Computed values

Task: estimate the LDA result for cubic NbCoSi [F-43m].
Answer: formation energy per atom -0.7 eV atom⁻¹